Simulation summary

r²SCAN+rVV10//rev-vdW-DF2 predicts that Si₂Cl₆ on nickel-terminated δ-Ni₂Si(100) (axes b < a < c) with a pre-existing chlorine coverage of 3.8 atoms per nm² (1.05 nm² surface supercell) (remark: the same calculation in rev-vdW-DF2 missed its lab check on clean surfaces; the layer rearranges into a higher form than its reference, and a lower one may exist) has an adsorption energy (negative values indicate binding) of -1.54 eV and a change in adsorption energy relative to the clean surface (positive = weaker binding) of -0.20 eV.
rev-vdW-DF2 predicts that the reaction of adsorbed MoI₄ with adsorbed SiH₃ to adsorbed MoI₃ and adsorbed SiH₃I on Mo/Si-terminated tetragonal MoSi₂(110) (remark: this method puts whole depositions too far uphill) has a reaction energy E_rxn, non-interacting separate adsorbates of 0.33 eV.
LAK on r²SCAN geometries gives a Ga atom (bonded to 4 O; 1.63 Å from the defect) at an O vacancy (charge +2; the missing O was bonded to 2 Ga and 1 Zn; nearest metals Ga at 1.6 Å, Ga at 2.0 Å, Zn at 2.0 Å, Zn at 3.0 Å and Zn at 3.4 Å) in non-crystalline Ga-Zn oxide of metal composition Ga:Zn = 1:1 (remark: such values missed their lab check; a learned potential made the glass; includes a lasting rearrangement of the glass) a nuclear quadrupole coupling constant C_Q of ⁷¹Ga of 15.8 MHz.
DFT-HSE06 gives an N atom (bonded to 1 Al at 1.89 Å and 3 Ga at 1.93 to 1.98 Å; 3.9 Å from the defect's centre; 1.4 Å into the Al0.25Ga0.75N from the interface at the metal face (0001) of Al0.25Ga0.75N) at interstitial H (charge -1; 2.6 Å into the Al0.25Ga0.75N from the interface at the metal face (0001) of Al0.25Ga0.75N) in a stack of Al₀.₂₅Ga₀.₇₅N with Si₃N₄ films on its polar faces (remark: one small model of the interface) a net charge on N from ground-state IAO population analysis of -0.93 e.
DFT-r2SCAN predicts that tetragonal (P42/nmc) Hf₀.₅Zr₀.₅O₂ doped with La on 6.25% of the cation sites, with compensating vacancies on 1.56% and uncompensated vacancies on 3.12% of the O sites (zero stress, one Hf₁₅Zr₁₅La₂O₆₁ special quasirandom structure (SQS)) (remark: the same calculation in r2SCAN+rVV10 missed its lab check; the tetragonal cell is distorted, and is tetragonal only on average) has an energy difference from the polar Pca2_1 phase, E − E(Pca2_1) of 14.5 meV per formula unit.
rev-vdW-DF2 predicts that an ordered monolayer of the silanetriol C18H40O3Si (O-H* + R-Si(OH)3 → O-Si(OH)2R* + H2O, R = octadecyl) on hydroxylated wurtzite ZnO(0001), with 5.6 bridging OH per nm² (molecular coverage 3.7 nm⁻², 2 per periodic cell) (remark: not checked against measurements; the polar slab has an unscreened field; the silanes aren't cross-linked; protons moved, so the layer isn't quite the equation's product; includes a rearrangement of the surface) has an energy change per molecule on reaction of the gas with the uncoated surface (negative if energy is released) of -2.94 eV and an area-normalized reaction energy with respect to the uncoated substrate and the vapor (negative values favorable) of -10.9 eV/nm².
PBEsol on r²SCAN geometries gives gold at the nitrogen position in MoN in Pnma (chemical-potential range limited by precipitation of the pure elements or by vacancies forming spontaneously, without other compounds as competing phases) (remark: not checked against measurements; the perfect host can distort, which makes this less sure) a heat of solution of bulk gold at the Mo-rich limit of 5.96 eV and a heat of solution of bulk gold at the N-rich limit of 7.03 eV.
CCSD(T)//ωB97X-D3(BJ) gives the gas-phase dissociative electron attachment e⁻ + WCp2H2 → WCpH2 + Cp⁻ (remark: not checked against measurements; some of this molecule's thresholds have a large triples correction; a ground state's spin is unsure) a thermodynamic energy threshold E_thr at 0 K of 3.88 eV.
transition-state theory with Eckart tunneling on PBE0-D3(BJ)//ωB97X-D3(BJ) gives the gas-phase reaction Hf(CH3O)3Cp + SiH3NHSiH3 → Hf(N(SiH3)2)(CH3O)3 + CpH (second reactant: a molecular model of an imide bridge; surface modeled: silicon nitride) (remark: not checked against measurements) a decadic logarithm of the reaction rate constant in cm³ per molecule per second at 100 °C in the high-pressure limit of -28.2, a decadic logarithm of the reaction rate constant in cm³ per molecule per second at 200 °C in the high-pressure limit of -25.6, a decadic logarithm of the reaction rate constant in cm³ per molecule per second at 300 °C in the high-pressure limit of -23.9 and a decadic logarithm of the reaction rate constant in cm³ per molecule per second at 400 °C in the high-pressure limit of -22.7.
DFT-HSE06 gives the F-decorated V_N near the interface between Si₃N₄ and the polar GaN surfaces (distance from interface 1 1.4 Å, within GaN, (0001) Ga-face in contact with Si₃N₄) (remark: one site in one model; this method missed its lab check) a +2/0 trap level above the GaN valence band edge of 2.62 eV.
r²SCAN+rVV10 gives the reaction C3H8(g) → CH(CH3)2* + H* (dissociative adsorption; CH(CH3)2 goes to the In atom and H to the N atom) at two top atoms that face each other across a trough (bare In and bare N) on clean InN (101̄0) facet (surface cell area 1.61 nm²) a transition-state interatomic distance of the C–In bond made in the reaction of 2.49 Å, a transition-state interatomic distance of the H–N bond made in the reaction of 1.35 Å, a R(C-H) in the transition-state geometry, bond broken of 1.41 Å and a lower-bound estimate of the transition structure's imaginary frequency of 1429 1/cm.
HSE06 ΔSCF on r²SCAN+rVV10 geometries gives a C atom (in CHO; bonded to H and O, and to N of the surface) of reacted CO (turned into CH2NO (with NH2 from the slab, on Si)) on α-cristobalite SiO₂(101) slab carrying 4.9 NH₂ per nm² of surface (0.61 nm⁻² coverage) (remark: not checked against measurements; one of several forms of this termination; the surface is metastable, as it has a lower form; other products may be lower; less sure, as electrons probably drifted into a level that the hole pulls down) a C 1s core-electron binding energy shift (ΔCEBE) relative to C bound to O in an isolated CO molecule of -3.98 eV.
r²SCAN+rVV10//rev-vdW-DF2 predicts that the reaction Ti(C6H6)2(g) + 14 H2(g) + 2 SiH4(g) → TiSi2(s) + 12 CH4(g) (remark: this method missed its lab check, putting depositions too far uphill) has a reaction energy (electronic) of -16.35 eV, a reaction Gibbs energy at 200 °C with all gaseous species at partial pressures of 1 bar of -11.32 eV, a reaction Gibbs energy at 300 °C with all gaseous species at partial pressures of 1 bar of -10.83 eV and a reaction Gibbs energy at 400 °C with all gaseous species at partial pressures of 1 bar of -10.28 eV.
harmonic transition-state theory on optB88-vdW//rev-vdW-DF2 gives CHC(O)CO* dissociation into CHCO* and CO* on Ir(100) (remark: the same calculation in rev-vdW-DF2 missed its lab check on barriers) a log₁₀ of the forward rate constant kf (s⁻¹) at 200 °C of 12.3, a log₁₀ of the forward rate constant kf (s⁻¹) at 300 °C of 12.4, a log₁₀ of the forward rate constant kf (s⁻¹) at 400 °C of 12.5 and a common logarithm of the rate constant of the back reaction in s⁻¹ per site, at 300 °C and unit coverages of -1.9.
rev-vdW-DF2 gives Si₂H₆/Si-terminated Mo₃Si(110) with an F precoverage of 17.7 nm⁻² (1.35 nm² surface supercell) (remark: the surface itself rearranges; it may split as it lands) a d(Si–H) in the adsorbate of 1.49 Å and a Si-Si bond length of the adsorbed species of 2.35 Å.
HSE06 on r²SCAN geometries predicts that a Zn atom (bonded to 3 O; to 4 O without the defect; 2.19 Å from the defect) at an O vacancy holding one H (charge -1; as H on metal; the missing O was bonded to 5 Zn; nearest metals Zn at 1.8 Å, Zn at 1.9 Å, Zn at 2.1 Å, Zn at 2.2 Å and Zn at 2.3 Å) in amorphous In-Zn oxide (In:Zn = 1:2) (remark: such values missed their lab check; a learned potential made the glass; it may ionize in a larger cell; metals trap two of the electrons, and in HSE06 such forms are almost never as stable as charge +1) has a ⁶⁷Zn quadrupole coupling constant (C_Q) of 39.9 MHz.